Calculations on CoTaGe (Pnma) with DFT (r2SCAN) yield an atomic volume of 13.8 A^3/atom.
With rev-vdW-DF2, we obtain for Pt4MoTa (Pmmm) an atomic volume of 15.5 A^3/atom.
With r2SCAN+rVV10, we obtain for CaHSeI (P6_3mc) an atomic volume of 29.1 A^3/atom.
With DFT (r2SCAN), we obtain for PdTaSi (Pnma) an atomic volume of 14.9 A^3/atom.